First-principles data

OH-terminated α-cristobalite SiO2(101) bearing 4.9 single Si–OH groups per square nanometer, surface O atom (bonded to Si, and to Si of the adsorbate; 0.1 Å above the adsorbate-free surface's top heavy atom) beside the adsorbed product of the step O-SiHCl2* + O3 → O-SiCl2(OOOH)* (earlier: SiHCl3 binds at O-H and loses Cl as HCl), adsorbed at an areal density of 0.61/nm² | HSE06 ΔSCF on r²SCAN+rVV10 geometries (remark: its lab check passed, but had no case like this; the product may have lower forms) | binding energy E_b of the oxygen 1s level with respect to the vacuum level of the surface without adsorbates (calibrated to one measured line): 538.32 eV | O 1s relative binding energy (substrate line set to zero): 0.37 eV
a-HfO2 (6.7 F/nm²), surface O atom (bonded to O and 3 Hf; 4.7 Å below the adsorbate-free surface's top heavy atom; one of 2 alike) beside reacted ClF3 (split into ClF2 (on Hf) and F (on Hf)), adsorbed at an areal density of 0.84/nm² | PBEsol ΔSCF on r²SCAN+rVV10 geometries (remark: its lab check passed, but had no case like this; one small patch, and a learned potential made the glass; the surface is metastable, as it has a lower form; other products may be lower; less sure, as electrons probably drifted into a level that the hole pulls down) | binding energy E_b of the oxygen 1s level with respect to the vacuum level of the surface without adsorbates (calibrated to one measured line): 538.15 eV | O 1s relative binding energy (substrate line set to zero): 2.37 eV